First-principles data

Formula  Case  Theory  Remark  Result
gaseous TaF5(thf)  name: pentafluoro(tetrahydrofuran)tantalum  PBE0-D3(BJ)//ωB97X-D3(BJ)  not checked against measurements  vertical ionization energy 11.15 eV; adiabatic ionization energy (the cation is in loosely held pieces) 9.94 eV; adiabatic electron affinity 0.25 eV; anion vertical detachment energy 1.21 eV
gaseous Ta(O)Me2  name: dimethyloxotantalum  ωB97M-V//ωB97X-D3(BJ)  not checked against measurements  vertical ionization energy 7.78 eV; adiabatic ionization energy 7.33 eV; vertical electron affinity 0.87 eV; adiabatic electron affinity 1.07 eV; anion vertical detachment energy 1.20 eV